Computed values

compound  system  functional  remark  equivalent single-line IR intensity of the bleach (peak-height basis, per cell) [km/mol]
α-quartz SiO₂(0001) surface with 9.7 geminal silanols/nm²  loss peak (mostly the O-H stretch of hydrogen-bonded OH bonded to Si) in the infrared difference spectrum (after less before, reacting groups only, field normal to the surface, 20 cm-1 line width) of the step O-H* + HfCl4 → O-HfCl3* + HCl, lateral cell size 1.4 nm²  r2SCAN+rVV10  not checked against measurements; the product may have lower forms  23
H-terminated Si(100)-(2×1) (one H per dimer atom)  loss peak (mostly the Si-H stretch of SiH bonded to three Si) in the infrared difference spectrum (after less before, reacting groups only, field normal to the surface, 20 cm-1 line width) of the step Si-H* + CoCp2 → Si-C5H5* + CoH(C5H5), lateral cell size 1.2 nm²  r2SCAN+rVV10  not checked against measurements; the product may have lower forms  53
adsorbate-free Ru(0001)  loss peak (mostly the symmetric C-H stretch of CH3 bonded to C) in the infrared difference spectrum (after less before, reacting groups only, field normal to the surface, 20 cm-1 line width) of the step Et* + H* → C2H6 (earlier: C2H6 dissociates at a bond to H), lateral cell size 1.0 nm²  r2SCAN+rVV10  not checked against measurements; the product may have lower forms  15
a-InGaZnO₄ surface at a coverage of 6.9 OH/nm²  loss peak (mostly the rock of CH3 bonded to N) in the infrared difference spectrum (after less before, reacting groups only, field normal to the surface, 20 cm-1 line width) of the step O-H* + O-SiMe2(NMe2)* → (O)2SiMe2* + HNMe2 (earlier: SiMe2(NMe2)2 binds at O-H and loses NMe2 as HNMe2), lateral cell size 1.2 nm²  r2SCAN+rVV10  not checked against measurements; one small patch, and a learned potential made the glass; the product may have lower forms  2.2
H-terminated Ge(001)-(2×1)  loss peak (mostly the antisymmetric Ge-H stretch of GeH2 bonded to two Ge) in the infrared difference spectrum (after less before, reacting groups only, field normal to the surface, 20 cm-1 line width) of the step H* + H* → H2(g) (with both atoms from the first of two neighbouring top atoms that aren't dimerised (GeH-H and GeH-H); each site atom also has an outer H), lateral cell size 2.6 nm²  r2SCAN+rVV10  not checked against measurements; the product may have lower forms  19